Computed values

## monoclinic HfO<sub>2</sub> [P2<sub>1</sub>/c], defect pair of a Zr dopant on a Hf site and an O-site vacancy, on the O site with 4 Hf neighbours at a mean 2.20 Å, net spin 1 μB at charge -1 and 0 μB at charge -2
r2SCAN results
remark: the spin is unsure; one charge would lose its carrier to a band; the host also self-traps holes; such values missed their lab check
emission width at 0 K (hole capture at charge -2): 0.43 eV